{"formula": "Ba2NiRhO6", "sg": "Fm-3m", "case": "(110) slab, top layer 2 O, then Ba2NiRhO2", "xc": "r²SCAN+U", "computed E_g(surface) [eV]": 0.29}